Calculated properties

When the (311) surface of L12 Pt3Sn (Pm-3m) (6.0 Å film) is calculated with r2SCAN+D3(BJ)-ATM+SOC (remark: doubtful: it includes the strain energy of another functional's geometry), the surface formation energy is 1.9 J m-2.

We ran GGA-PBEsol on the (111) Ti3Sb surface (Pm-3m) (11.8 Å film) and found that its mean nearest-neighbor separation is 2.788 Å, its extent of the slab's atomic coordinates along the surface normal is 10.01 Å and its minimum atomic pair distance r_min is 2.736 Å.

We ran MACE-MPA-0 (machine-learned potential) on a neutral Si antisite on the Sn site (SiSn) (site 2 of 2) in Sn2Si5CGe6 (P1) (28-atom cell, from the pure elements) and found that its defect formation enthalpy ΔH_f is -0.2 eV.

When a neutral Te-on-Se antisite (site 1 of 2) in PtSeTe (P-3m1) (36-atom cell, from the pure elements) is calculated with r2SCAN+D3(BJ), the defect formation enthalpy ΔH_f is 0.1 eV.

We ran GGA-PBEsol on a thin film exposing the (10-10) face of MgIn2As2 (about 10 Å thick (on the ordered crystal's own axes)) (remark: doubtful) and found that its electronic density of states near the Fermi level (within about 0.2 eV) is 0.614 states/eV per atom.

When the (100) MgLu2Ge2 surface (P4/mbm) (7.1 Å film) is calculated with BEEF-vdW, the vacuum work function is 3.5 eV.

We ran HSE on Ni12AgSn3 (P4/mmm) and found that its electronic density of states near the Fermi level (within about 0.4 eV) is 0.318 states/eV per atom, its spin polarisation in the vicinity of the Fermi level is -22.67 % and its maximum local spin moment is 0.843 μ_B.

We ran PET-OMat-S (machine-learned potential) on the (001) surface of MgTi4O8 (F-43m) (12.6 Å film) and found that its surface formation energy is 0.7 J m-2.

When a Cr dopant on a Mo site (CrMo) in ZrWMo2S8 (P-6m2) (1 in 6) is calculated with GGA-PBEsol (remark: doubtful: it includes the strain energy of another functional's geometry), the substitution energy is 1.0 eV.

We ran GGA-PBEsol on Sc substituting for Ba in Ba2LaRuO6 (P-1) (1 in 6) (remark: not the ground state) and found that its substitution energy is 0.0 eV.

We ran HSE06+D3(BJ) on P substituting for S (site 7 of 7) in Ta2W2S7Se (Cm) (1 in 21) and found that its electronic density of states near the Fermi level (within about 0.4 eV) is 0.196 states/eV per atom.

When Sc2AuGa3 (P3m1) is calculated with GGA-PBEsol, the lowest optical phonon frequency at Γ (imaginary shown as negative) is 96.13 cm-1.